{"formula": "bare Cu(111) vs. β-Si3N4(0001) (6.0 nm⁻² OH, 6.0 nm⁻² NH)", "case": "initial uptake of tetraisopropoxohafnium with no inhibitor, p_precursor = 10 Pa", "xc": "transition-state theory on optB88-vdW//r2SCAN+rVV10 (no better than guessing on published processes)", "remark": "r2SCAN+rVV10 missed its lab check on sticking probabilities; first steps on ideal surfaces, not a film's selectivity; the limits are for a further step that takes 1 s or no time; the slab has a lower form; this approach missed its lab check on selectivity; uptake on Cu(111) may be too high", "lower bound on log₁₀(r_Cu(111)/r_Si3N4) for hydroxylated Si3N4 at 250 °C": -1.0, "lower bound on log₁₀(r_Cu(111)/r_Si3N4) for hydroxylated Si3N4 at 350 °C": -2.1, "upper limit of the base-10 logarithm of the rate of uptake on Cu(111) relative to that on hydroxylated Si3N4 at 250 °C": 0.0, "upper limit of the base-10 logarithm of the rate of uptake on Cu(111) relative to that on hydroxylated Si3N4 at 350 °C": -0.1}